[optB88-vdW on rev-vdW-DF2 geometries] bare ZrN(100), ordered monolayer of the phosphonic acid C6H7O3P (R-PO(OH)2 → RPO3H* + ½ H2, R = phenyl), 3.18 molecules per nm², 1 per cell (remark: this kind of calculation missed its lab check; such changes were mostly too negative; noisy by about 0.05 eV): work-function modification Δϕ due to the coating = 0.05 eV
[r2SCAN+rVV10 on rev-vdW-DF2 geometries] (0001) face of bare titanium, ordered monolayer of the phosphonic acid C12H27O3P (R-PO(OH)2 → RPO3H* + ½ H2, R = dodecyl), packing density 3.37 molecules/nm², 1 per supercell (remark: this kind of calculation missed its lab check; r2SCAN+rVV10's magnetism here may be an artefact; such changes were mostly too negative; without spin, though the layer may be magnetic): work-function modification Δϕ due to the coating = -2.12 eV
[rev-vdW-DF2] (111) face of bare rhodium, ordered monolayer of the phosphonic acid C12H11O3P (R-PO(OH)2 → RPO3H* + ½ H2, R = biphenyl-4-yl), packing density 4.6 molecules/nm², 2 per supercell (remark: this kind of calculation missed its lab check; such changes were mostly too negative): work-function modification Δϕ due to the coating = -2.17 eV
[r2SCAN+rVV10 on rev-vdW-DF2 geometries] bare WC(0001), ending in W, ordered monolayer of the carboxylic acid C7H6O2 (R-COOH → RCOO* + ½ H2, R = phenyl), packing density 3.42 molecules/nm², 1 per supercell (remark: this kind of calculation missed its lab check; such changes were mostly too negative): work-function modification Δϕ due to the coating = -1.88 eV